Computed values

As dangling bond (backed by two Ga and one Al) with added NH2 near the interface of Al2O3 on As-terminated GaAs(001), 1.0 Å into the GaAs from interface 2, the lower As-terminated (001) face of GaAs against Al2O3 by r²SCAN (remark: one site in one model; the site was built around H, so may be tight; a lower structure may be missing; the passivant also bonds to other atoms; not checked against measurements) → energy released on binding a free NH2 radical, E_F at the VBM of GaAs 2.15 eV, NH2-radical binding energy, positive if bound, Fermi level at the gap center of GaAs 2.57 eV, energy released on binding a free NH2 radical, E_F at the CBM of GaAs 2.87 eV
NH2-decorated Ge dangling bond with three Ge back-bonds near the GeO2/Ge(001) interface, 1.4 Å into the Ge from interface 2 by HISS (remark: one site in one model; the site was built around H, so may be tight; a lower structure may be missing; the passivant also bonds to other atoms; its depth differs with its charge; not checked against measurements) → binding energy (positive if bound) relative to a free NH2 radical, charge 0 before and after 2.89 eV, binding energy (bound if positive) w.r.t. the free NH2 radical, p-type limit with E_F at the VBM of Ge 2.89 eV, energy released on binding a free NH2 radical, Fermi level at the middle of the Ge band gap 2.78 eV, NH2 binding energy vs. the free radical, positive when bound, E_F at the Ge CBM 2.32 eV
NH2-decorated Si dangling bond with three Si back-bonds near the HfO2/Si(001) interface, 0.7 Å into the Si from interface 2, the lower (001) face of Si against HfO2 by HSE06 (remark: one site in one model; the site was built around H, so may be tight; a lower structure may be missing; the passivant also bonds to other atoms; its depth differs with its charge; not checked against measurements) → binding energy (positive if bound) relative to a free NH2 radical, charge 0 before and after 4.76 eV, binding energy (bound if positive) w.r.t. the free NH2 radical, p-type limit with E_F at the VBM of Si 4.76 eV, energy released on binding a free NH2 radical, Fermi level at the middle of the Si band gap 4.24 eV, NH2 binding energy vs. the free radical, positive when bound, E_F at the Si CBM 3.68 eV